We ran r²SCAN on Ca2Co2Ge2N in #12 and found that its total magnetic moment per atom is 0.00 μ_B/atom.
We ran r²SCAN on Zr2PtGa3 in Fmmm and found that its total magnetic moment per atom is 0.03 μ_B/atom.
We ran r²SCAN on MnAu3Zn5 in #193 and found that its total magnetic moment per atom is 0.00 μ_B/atom.
When Zn3Fe9(PO4)8 in #2 is calculated with r2SCAN+U, the total magnetic moment per atom is 0.08 μ_B/atom.
When MgCo2Ga in #123 is calculated with r²SCAN, the total magnetic moment per atom is 0.00 μ_B/atom.
We ran r²SCAN on GdY2Mg3HgAl2 in #38 and found that its total magnetic moment per atom is 0.00 μ_B/atom.
When V2AtBr5 in #5 is calculated with r2SCAN+U+rVV10, the total magnetic moment per atom is 0.00 μ_B/atom.
When Cs2CuPuBr6 in #12 is calculated with r2SCAN+U, the total magnetic moment per atom is 0.50 μ_B/atom.
When TlPbPuBr6 in #163 is calculated with r2SCAN+rVV10, the total magnetic moment per atom is 0.00 μ_B/atom.
When K3Mn2I8 in #166 is calculated with r2SCAN+U+rVV10, the total magnetic moment per atom is 0.69 μ_B/atom.
We ran r²SCAN on V2PdPt5 in #55 and found that its total magnetic moment per atom is 0.34 μ_B/atom.
When Ba2NpI8 in C2/m is calculated with r2SCAN+U, the total magnetic moment per atom is 0.00 μ_B/atom.
We ran r²SCAN on Ba3Sr4Au2 in #12 and found that its total magnetic moment per atom is 0.06 μ_B/atom.
When Ba2Cu2P2Te2O13 in #15 is calculated with r2SCAN+U, the total magnetic moment per atom is 0.00 μ_B/atom.
We ran r²SCAN on Mn3NiIr4 in #47 and found that its total magnetic moment per atom is 0.46 μ_B/atom.
We ran r²SCAN on Co22B6Sb in Fm-3m and found that its total magnetic moment per atom is 1.15 μ_B/atom.
When Zr5MnBi3 in P-62m is calculated with r²SCAN, the total magnetic moment per atom is 0.00 μ_B/atom.
We ran r²SCAN on La5Au2Ga in #140 and found that its total magnetic moment per atom is 0.12 μ_B/atom.
When Fr3VBr6 in #167 is calculated with r2SCAN+U+rVV10, the total magnetic moment per atom is 0.20 μ_B/atom.
When Tl3Sc3USe8 in R-3m is calculated with r2SCAN+rVV10, the total magnetic moment per atom is 0.00 μ_B/atom.
We ran r²SCAN on Co5Al4Ge in #123 and found that its total magnetic moment per atom is 0.00 μ_B/atom.
When RbBeVSe3 in #63 is calculated with r²SCAN, the total magnetic moment per atom is 0.00 μ_B/atom.
We ran r²SCAN on Co2RuIr2 in P-3m1 and found that its total magnetic moment per atom is 0.00 μ_B/atom.
We ran r²SCAN on Ca4NiPt in #15 and found that its total magnetic moment per atom is 0.02 μ_B/atom.